Crystal; Case; Functional; Remark; Result
oxygen vacancy with incorporated chlorine near the interface of amorphous SiO2 on amorphous InGaZnO4, model 2; 5.7 Å into the a-SiO2 from interface 1; TASK; "one site in one model; one charge is only metastable; the same calculation in HSE06 missed its lab check"; transition level above valence band of amorphous InGaZnO4 (+1/0) 2.91 eV
near-interface O vacancy with 2 N substituted for 2 O beside it, for amorphous Al2O3 on amorphous InGaZnO4; 0.6 Å into the a-Al2O3 from interface 1; r²SCAN; "one site in one model; a metastable level in HSE06; a nearby site is lower; a lower state of another sort isn't counted; the defect moves or rebonds away from this site; includes a wider rearrangement of the stack; the same calculation in HSE06 missed its lab check"; transition level above valence band of amorphous InGaZnO4 (+4/+3) 1.45 eV
O interstitial near the amorphous HfO2/amorphous InGaZnO4 interface; 0.5 Å into the amorphous HfO2 from interface 1, bonded to 1 Hf + 1 O + 1 Zn at charge 0, bonded to 1 Hf + 1 In + 1 Zn at charge -2; HSE; "one site in one model; one charge is only metastable; its depth differs with its charge; this method missed its lab check"; "transition level above valence band of amorphous InGaZnO4 (0/-1) 2.65 eV; transition level below conduction band of amorphous InGaZnO4 (0/-1) -0.03 eV; transition level above valence band of amorphous HfO2 (0/-1) 2.37 eV; transition level below conduction band of amorphous HfO2 (0/-1) 3.18 eV"